Computed values

A surface Ti atom (bonded to 8 Si, and to O of the adsorbate; level with the adsorbate-free surface's top heavy atom; one of 2 alike) beside intact adsorbed HCOOH on TiSi₂(001) (Strukturbericht C54, clean surface) (coverage 0.64 per nm²) was studied in PBEsol ΔSCF on r²SCAN+rVV10 geometries (remark: its lab check passed, but had no case like this; the thin slab distorts; the surface is metastable, as it has a lower form; its calibration, in a metal, may not carry over), where its core-level Ti 2p3/2 binding energy (from the Fermi level, calibrated to one measured line) equals 453.87 eV. Within PBEsol ΔSCF on r²SCAN+rVV10 geometries, a surface Ti atom (bonded to 5 N, and to O of the adsorbate; 0.2 Å above the adsorbate-free surface's top heavy atom) beside intact adsorbed acetone on clean (100)-oriented TiN surface (coverage 0.86 per nm²) (remark: its lab check passed, but had no case like this; its calibration, in a metal, may not carry over) is found to have a core-level Ti 2p3/2 binding energy (from the Fermi level, calibrated to one measured line) of 455.41 eV.